Calculated properties

hexagonal CaZn2 (space group P6/mmm, No. 191) by r2SCAN => mean Bader charge (Ca) 1.37 e, mean Bader charge (Zn) -0.69 e
monoclinic C15H16N2O2 (space group P2_1, No. 4) by r²SCAN+rVV10 => mean Bader charge (C) 0.27 e, mean Bader charge (H) 0.05 e, mean Bader charge (O) -1.18 e, mean Bader charge (N) -1.29 e
Tl2LaPmS4 (space group P2/m) by r²SCAN+rVV10 => mean Bader charge (Tl) 0.60 e, mean Bader charge (La) 1.90 e, mean Bader charge (Pm) 1.94 e, mean Bader charge (S) -1.26 e
monoclinic Ta4Nb3Au2 (space group C2/m, No. 12) by r2SCAN => mean Bader charge (Ta) 0.38 e, mean Bader charge (Nb) 0.46 e, mean Bader charge (Au) -1.45 e